With PBEsol, we obtain for a neutral zirconium vacancy (VZr) in Sc2ZrPd3 intermetallic (space group No. 123) (24 atoms/cell) a DOS within ~0.4 eV of E_F of 0.773 states/eV per atom.

With PET-OMat-S (machine-learned potential), we obtain for Se substituting for Cl in SrH12O6Cl2 (space group P321) (1 in 4) a ΔE_sub of 3.15 eV.